{"compound": "Pt2CuAl", "space_group": "I4/mmm", "system": "(100) surface, 8.0 Å film", "method": "r²SCAN", "density of states within about 0.2 eV of the Fermi level [states/eV per atom]": 0.421}
{"compound": "berndtite (SnS₂)", "space_group": "P3̄m1", "method": "rev-vdW-DF2", "calculated widest gap near the Fermi level [eV]": 0.871, "calculated gap between filled and empty levels [eV]": 0.871, "experiment": "band gap 2.22 eV (CdI2 type, single crystal, 300 K, indirect, allowed transitions, optical absorption)"}
{"compound": "Co₃PtNi₂", "space_group": "I4₁/amd", "system": "(001) slab, slab thickness = 21.0 Å", "method": "SOGGA", "magnetic moment [μB/atom]": 1.18}
{"compound": "K₅AuBi₂", "space_group": "R3̄m", "system": "Na substituting for K (Na_K) (next to 6 Bi and 8 K), 1/20 substitution", "method": "PET-OMat-S (machine-learned potential)", "substitution energy [eV]": 0.26}
{"compound": "Li2TlGaSe4", "space_group": "I-4", "system": "neutral Ga vacancy, 64-atom cell", "method": "PBEsol", "net spin moment of the cell [μB]": 1, "largest spin moment on one atom [μB]": 0.195}
{"compound": "ZnInF₅", "space_group": "C2/c", "system": "neutral interstitial He atom (Heᵢ), supercell of 28 atoms", "method": "HISS", "calculated widest gap near the Fermi level [eV]": 6.764, "calculated gap between filled and empty levels [eV]": 6.764}
{"compound": "NaGaCl4", "space_group": "P212121", "method": "PET-OMat-S (machine-learned potential)", "formation energy [eV/atom]": -1.58}
{"compound": "Y4Zr4BiSb3", "space_group": "Amm2", "method": "PBEsol", "formation energy [eV/atom]": -0.83}
{"compound": "YRhAu2", "space_group": "I-4m2", "method": "PET-MAD-S 1.6 (machine-learned potential)", "elastic constant C44 [GPa]": 51.72, "Poisson's ratio (Hill average)": 0.343, "longitudinal speed of sound in a polycrystal [km/s]": 3.794, "transverse speed of sound in a polycrystal [km/s]": 1.854, "elastic Debye temperature [K]": 234.5}
{"compound": "ordered Hf₀.₅Zr₀.₅As₀.₅P₀.₅", "space_group": "P3̄m1", "system": "(112̄0) slab, slab thickness = 9.2 Å", "method": "rev-vdW-DF2", "density of states within about 0.2 eV of the Fermi level [states/eV per atom]": 0.468}
{"compound": "SrMnP", "space_group": "P4/nmm", "system": "Cr substituting for Mn (Cr_Mn), 1/8 substitution", "method": "SevenNet-0 (machine-learned potential)", "substitution energy [eV]": 0.26}
{"compound": "Hf₆InN", "space_group": "R3̄", "system": "neutral interstitial He atom (Heᵢ), 32-atom cell, μi = μi(pure element)", "method": "r²SCAN", "formation energy [eV]": 2.91}
{"compound": "Ti2NiPd3Si2Ge2", "space_group": "C2", "method": "MS-PBEl", "density of states within about 0.4 eV of the Fermi level [states/eV per atom]": 0.574}
{"compound": "GaTaO₄", "space_group": "Pnc2", "system": "(010) slab, slab thickness = 11.6 Å", "method": "PBEsol", "ionization potential [eV]": 7.95}
{"compound": "Sc₂CoSiGe", "space_group": "C2/m", "method": "r2SCAN+rVV10", "formation energy [eV/atom]": -0.86}
{"compound": "WCr₂BiO₈", "space_group": "Cmmm", "system": "neutral missing O atom (V_O) (next to 2 Cr), supercell of 24 atoms", "method": "r²SCAN", "density of states within about 0.4 eV of the Fermi level [states/eV per atom]": 0.046, "spin polarisation near the Fermi level [%]": 91.96, "net spin moment of the cell [μB]": 12, "largest spin moment on one atom [μB]": 2.813}
{"compound": "Ba2AlTaO6", "space_group": "Fm-3m", "system": "Nb substituting for Ta, 1 in 4", "method": "r²SCAN", "lattice constant a [Å]": 7.974, "mean distance from the doped site to its 6 nearest neighbours [Å]": 2.013, "change in volume per atom [%]": 0.021}
{"compound": "Ti₄RuFe₃", "space_group": "P4/mmm", "system": "(110) slab, slab thickness = 8.4 Å", "method": "r²SCAN", "density of states within about 0.2 eV of the Fermi level [states/eV per atom]": 0.768}
{"compound": "Sr2ZnGa2", "space_group": "C2/m", "system": "neutral Zn vacancy, 30-atom cell, from the pure elements", "method": "PET-OMAD-S (machine-learned potential)", "formation energy [eV]": 1.02}
{"compound": "InAlSbAs", "space_group": "P3m1", "system": "(11-20) surface, 17.3 Å film", "method": "HISS", "electron affinity [eV]": 4.00}
{"compound": "monoclinic wolframite-type CuWO₄", "method": "r²SCAN", "remark": "not the ground state", "lattice constant a [Å]": 4.682, "lattice constant b [Å]": 5.513, "lattice constant c [Å]": 5.070}
{"compound": "TlMnSbI6", "space_group": "P312", "system": "(11-20) surface, 15.0 Å film", "method": "HSE06", "electron affinity [eV]": 3.60}
{"compound": "MnPt₂Al", "system": "(110)-cut slab, ~12 Å thick, outermost Al replaced by In", "method": "BEEF-vdW", "magnetic moment [μB/atom]": 1.07}
{"compound": "ordered Hg₀.₅Zn₀.₅S₀.₇₅Te₀.₂₅", "space_group": "Pm", "system": "P substituting for S (P_S) (site 3 of 6), 1/12 substitution", "method": "BEEF-vdW", "remark": "doubtful", "substitution energy [eV]": 1.04}
{"compound": "ordered Cd₀.₆Zn₀.₄S", "space_group": "Imm2", "system": "neutral native Cd interstitial (Cdᵢ), 30-atom cell, μi = μi(pure element)", "method": "PBEsol", "formation energy [eV]": 3.08}
{"compound": "Ta₃MoAs₃P", "space_group": "Cm", "system": "(010) slab, slab thickness = 8.4 Å", "method": "HSE06", "calculated band gap [eV]": 0.00}
{"compound": "Al₂SiTe", "space_group": "I4̄2d", "system": "(110) slab, slab thickness = 18.9 Å", "method": "r2SCAN+SOC", "ionization potential [eV]": 5.09}
{"compound": "Nb₃Mo₅", "space_group": "Im3̄m", "system": "neutral Mo-on-Nb antisite (Mo_Nb), supercell size: 32 atoms, chemical potential limit: Nb-rich", "method": "PET-OMat-S (machine-learned potential)", "formation energy [eV]": 0.21}
{"compound": "Ba₂Nb₅O₉", "space_group": "P4/mmm", "system": "C substituting for O (C_O) (site 1 of 4), 1/18 substitution", "method": "r²SCAN", "lattice constant a [Å]": 4.190, "lattice constant c [Å]": 12.25, "mean distance from the doped site to its 4 nearest neighbours [Å]": 2.070, "change in volume per atom [%]": 0.532}
{"compound": "CaAgF₃", "space_group": "R3c", "system": "neutral missing Ca atom (V_Ca), 30-atom cell, μi = μi(pure element)", "method": "PBEsol", "formation energy [eV]": 9.15}
{"compound": "Y₂RuCo", "space_group": "Fm3̄m", "system": "(110) slab, slab thickness = 9.4 Å", "method": "r²SCAN", "remark": "doubtful", "work function [eV]": 3.37}
{"compound": "zircon-type BiVO₄", "system": "Al substituting for vanadium (Al_V), 1/6 substitution", "method": "r²SCAN", "substitution energy [eV]": 3.73}